Calculated properties

A nearest-neighbor H_i–O_i pair in IGZO (P2/m) (Ga and Zn ordered in rows, charge 0, spin 1/2, about C1 symmetry, nucleus: Zn with 5 O at 1.96 to 2.05 Å, 2.05 Å from the atom with the most spin) was studied in PBEsol on HSE06 geometries (remark: this charge is never the stable one), where its CQ(⁶⁷Zn) equals -16.0 MHz and its Voronoi atomic spin population ρ equals 0.008 electrons.

Within DD-PBE0 on HSE06 geometries, an As_O center in zinc oxide (charge 0, spin 1/2, about Cs symmetry, nucleus: Zn with 3 O at 1.95 to 1.97 Å and 1 As at 2.33 Å, 2.33 Å from the atom with the most spin, mean of 2 alike) is found to have a CQ(⁶⁷Zn) of 13.8 MHz and a Voronoi atomic spin population ρ of 0.051 electrons.